When Cu3NiSe4 in I-42m, #121 is calculated with r2SCAN, the plasma frequency is 2.88 eV, the RMS Fermi velocity is 3.00 ×10⁵ m/s, the ρ·λ is 19.1 ×10⁻¹⁶ Ω m², the minimum plasma frequency is 2.54 eV, the largest principal value of ω_p is 3.03 eV and the ρλ along the most favorable axis is 17.3 ×10⁻¹⁶ Ω m².